DFT results

Calculations on oxygen in the core of the Σ = 19 (116)[1-10] symmetric tilt CSL boundary in bcc molybdenum (interstitial site, solute coverage 3.27 atoms/nm²) with r²SCAN + Landauer transport (remark: this method missed its lab check on pure metals' clean boundaries; may not be converged) yield a specific resistance added to the clean boundary's of 0.181 fΩ m², a specific resistance of 1.03 fΩ m², a mean electron reflection probability of 56.1 % and a Landauer conductance per area of 0.5441 ×10¹⁵ S/m².
Calculations on the etch step (*Si)3SiF + H2O(g) → (*Si)2SiF(OH) + *SiH (H2O breaking the Si-Si back bond) on F-covered Si(111) with one adatom bound to each topmost Si (simulation cell of 1.15 nm²) with rev-vdW-DF2//r²SCAN+rVV10 (remark: r2SCAN+rVV10 missed its lab check on barriers) yield an activation barrier (from the adsorbed state) of 1.41 eV, a transition-state energy (relative to the separated reactants) of 1.19 eV, a reverse barrier of 1.42 eV and an overall barrier (largest rise from any state to a later one) of 1.41 eV.
Calculations on polar orthorhombic (Pca21) HfO2 with Al on 6.25% of the cation sites and compensating vacancies on 1.56% of the O sites (fully relaxed, one Hf30Al2O63 SQS, uniform shift-across (SA) switching path through Pbcm, O passing through the cation planes) with r²SCAN+rVV10 (remark: this method missed its lab check; real films switch at far lower fields) yield an intrinsic coercive field from the path's steepest slope (forward) of 19.2 MV/cm and an intrinsic coercive field from the path's steepest slope (backward) of 15.9 MV/cm.
With r²SCAN+rVV10, we obtain for an adsorbed Al adatom on a free-standing pentagonal PdSe2 sheet one layer thick a most stable charge with Fermi level in mid gap of 0.00 e.
Calculations on H⁺ release from [Sn(H2O)5]²⁺ yielding [Sn(OH)(H2O)3]⁺ + H2O in water with DLPNO-CCSD(T)/CBS//B3LYP-D4 plus ωB97M-V/SMD solvation with no outer waters and a literature proton hydration energy (remark: the same calculation in ωB97M-V/SMD missed its lab check; the method's mean absolute error on like measurements is 4.4 log units) yield a pKa at 25 °C of -2.4.
With DFT (PBEsol), we obtain for t-phase Hf0.5Zr0.5O2 (P42/nmc) with 6.25% Al (cation-site basis) and 1.56% compensating O vacancies (O-site basis) (coherent with the (001) plane of the polar phase at -1% biaxial strain, in its own most stable orientation, one SQS supercell (Hf15Zr15Al2O63)) (remark: not checked against measurements) a shortest edge of the pseudocubic cell of 4.964 Å, a middle edge of the pseudocubic cell of 5.070 Å and a longest edge of the pseudocubic cell of 5.178 Å.
With DFT (r2SCAN), we obtain for SnO2 (P42/mnm) with Cl on 1.56% of the O sites (8.6×10²⁰ cm⁻³) (periodic array of neutral dopants, at the undoped r2SCAN lattice, site symmetry mm2) (remark: the same calculation in HSE06 missed its lab check; another form is close in energy, and other methods may prefer it) a change from spin-orbit coupling in the optical effective mass (undoped host with as many electrons in rigid bands) of 0.0 %.
Calculations on Hf(OEt)4 adsorbed on Si0.5Ge0.5(100)-(2×1), with one H on each dimer atom (coverage 0.41 per nm², reacted: its Hf on 1 Ge, 1 of its O on 1 Si, inserted into a surface bond, and in the surface 1 Ge-Si bond opened) with HSE06-D3//r²SCAN+rVV10 (remark: not checked against measurements; one random arrangement of the alloy; counts from the monomer, though the vapour can be largely dimers; other products may be lower) yield a reactive adsorption energy from the gas (negative if exothermic) of -0.90 eV.
Calculations on CaZn5 (P6/mmm, No. 191) (relaxed using the r2SCAN functional) with DFT (PBEsol) yield a mean Fermi velocity of 9.17 ×10⁵ m/s.
Calculations on gaseous Ir(N2) (name: (dinitrogen)iridium) with r²SCAN-D4//ωB97X-D3(BJ) (remark: not checked against measurements; includes a large, rough spin-orbit shift; a ground state's spin is unsure) yield an adiabatic electron affinity of 1.35 eV and an anion vertical detachment energy of 1.28 eV.
Calculations on the mean spectrum of 8 random O atoms in amorphous InGaZnO4 (a-InGaZnO4) (non-defective cell, melt-quench realization 7, spectrum broadened by 1 eV, photon energies calibrated using the experimental ZnO peak) with LAK with a full core hole on r²SCAN geometries (remark: such values missed their lab check; a learned potential made the glass) yield an onset of the O K-edge absorption (where the cross-section reaches 0.25 Mb) of 532.10 eV, a centroid of the O K-edge absorption (over 528 to 548 eV) of 538.65 eV and a peak energy of the O K-edge absorption (the only peak) of 535.4 eV.
With PBEsol ΔSCF on r²SCAN+rVV10 geometries, we obtain for a Cl atom (bonded to C of the surface) of reacted Cl2 (split into CH3Cl (with CH3 from the slab, with no bond to the surface) and Cl (on Si)) on amorphous SiO2 bearing 4.1 silicon-bound CH3 groups per square nanometer (coverage = 0.69/nm2) (remark: its lab check passed, but had no case like this; one small patch, and a learned potential made the glass; other products may be lower) a core-level Cl 2p3/2 binding energy (from the vacuum level of the adsorbate-free surface, calibrated to one measured line) of 205.04 eV.
Calculations on the gas-phase dissociative ionization e⁻ + Si(OH)(OtBu)2 → Si(OtBu)2⁺ + OH + 2 e⁻ with ωB97M-V//ωB97X-D3(BJ) (remark: not checked against measurements) yield a thermochemical threshold energy at 0 K of 11.23 eV.
With transition-state theory on r²SCAN+rVV10, we obtain for the reaction N-H* + Hf(NMe2)4 → N-Hf(NMe2)3* + HNMe2 (first ligand exchange) on AlN(10-10) with NH2 on every surface Al and H on every surface N, one per atom (A = 0.93 nm² per surface cell) (remark: this method missed its lab check on barriers; a higher saddle may lie on the way; crowded by its periodic images) a log10 of the rate constant of crossing the barrier in s⁻¹ (from the adsorbed state, 100 °C) of 4.8, a log10 of the rate constant of crossing the barrier in s⁻¹ (from the adsorbed state, 200 °C) of 6.5, a log10 of the rate constant of crossing the barrier in s⁻¹ (from the adsorbed state, 300 °C) of 7.6 and a log10 of the rate constant of crossing the barrier in s⁻¹ (from the adsorbed state, 400 °C) of 8.4.
With r²SCAN+rVV10, we obtain for SiH4 adsorbate on a clean RuO2(110) substrate (adsorbed as the whole molecule, 0.85 per square nanometre) (remark: the slab's magnetism is unchecked; the slab's magnetism is probably much exaggerated; at best metastable, as a reacted form is lower in r2SCAN+rVV10) a shortest bond from adsorbate Si to surface O of 1.82 Å, a shortest bond from adsorbate H to surface Ru of 1.75 Å and a largest change in Si-H bond length on adsorption of 0.190 Å.
With optB88-vdW//r²SCAN+rVV10, we obtain for the reaction AlMe2(OiPr) → AlMe(OiPr)* + Me* (AlMe2(OiPr) = isopropoxodimethylaluminium) at a full inhibitor layer of acetic acid (bound by AcOH → C2H3O2* + ½ H2; 6.7 per nm²) on bare Cu(111) (1.48 nm² cell) (remark: not checked against measurements; the inhibitors move aside, over an unknown barrier) a reaction energy (from the separated reactants to the adsorbed products) of -1.31 eV.
Calculations on Ti in place of Zr at the 180° domain wall on (010) in polar orthorhombic (Pca21) ZrO2 (with the tetragonal pattern reversed and the polar layers in register, which is locally Pbca, charge 0, defect at (0, 0, 0) of the non-polar parent's cell, one defect per 54 Å² of wall, wall moving with oxygen crossing the cation plane) with HSE06 on r²SCAN+rVV10 geometries (remark: not checked against measurements) yield a barrier for the wall to step through the defect (easier direction) of 0.668 eV, a barrier for the wall to step through the defect (harder direction) of 0.697 eV, a highest overall climb for the wall to pass the defect (easier direction) of 0.834 eV, a highest overall climb for the wall to pass the defect (harder direction) of 0.835 eV and a barrier for the same area of wall without the defect of 0.768 eV.
Calculations on a surface Ti atom (bonded to H and 8 Si, and to As of the adsorbate; level with the adsorbate-free surface's top heavy atom) beside reacted AsH3 (split into AsH2 (on Si and Ti) and H (on Si and Ti)) on clean C54 TiSi2(001) surface (coverage = 0.64/nm2) with PBEsol ΔSCF on r²SCAN+rVV10 geometries (remark: its lab check passed, but had no case like this; the thin slab distorts; the surface is metastable, as it has a lower form; its calibration, in a metal, may not carry over; other products may be lower) yield a core-level Ti 2p3/2 binding energy (from the Fermi level, calibrated to one measured line) of 453.89 eV.
With DFT (r2SCAN), we obtain for the symmetric Σ17(223)[1-10] tilt boundary in face-centered cubic aluminum (remark: this method missed its lab check) a grain boundary energy of 0.526 J/m² and an excess volume per area of 0.35 Å.
Calculations on V_Ga–Al_Ga in hexagonal GaN (charge 0, spin 3/2, about Cs symmetry, nucleus: Al with 4 N at 1.87 to 1.91 Å, part of the defect, 4.7 Å from the atom with the most spin) with r²SCAN on HSE06 geometries (remark: the isotropic part lacks core polarization) yield an isotropic ²⁷Al hyperfine coupling a of -7.56 MHz and an axial ²⁷Al hyperfine coupling b (A∥ = a + 2b) of 0.32 MHz.
Calculations on the gas-phase reaction InCl2(NEt2) → InHCl2 + EtN=CHMe with ωB97M(2)//PBE0-D3(BJ) (remark: not checked against measurements) yield a reaction enthalpy at 298 K of 80.6 kJ/mol.
With hybrid DFT (HSE06), we obtain for Ni_i (intralayer) in free-standing monolayer 2H-MoS2 (remark: the same atoms are lower as another defect; not checked against measurements) a binding energy of the free neutral atom to the sheet (positive if bound) of -3.59 eV.
With rev-vdW-DF2, we obtain for the elementary step AlClF2* → AlF2* + Cl* at the Al/Ir-terminated (110) surface of IrAl (remark: an earlier saddle may be higher) a Al-Cl distance in the transition state (breaking bond) of 3.00 Å, a magnitude of the transition state's imaginary frequency (rigid slab) of 28 cm-1, a net Bader charge on the adsorbate in the transition state of -0.20 e and a zero-point correction to the forward barrier of -0.02 eV.
Calculations on a 5-layer stack of WSe2 in AbA BcB CbC BaB AcA stacking (bottom-up stacking notation, uppercase anions) with HSE06 on r²SCAN+rVV10 geometries (remark: not checked against measurements) yield a mean electrostatic potential at layer 2's atoms minus layer 1's (from the bottom) of -36.5 mV, a mean electrostatic potential at layer 3's atoms minus layer 2's (from the bottom) of -0.9 mV, a mean electrostatic potential at layer 4's atoms minus layer 3's (from the bottom) of -45.5 mV and a mean electrostatic potential at layer 5's atoms minus layer 4's (from the bottom) of -51.9 mV.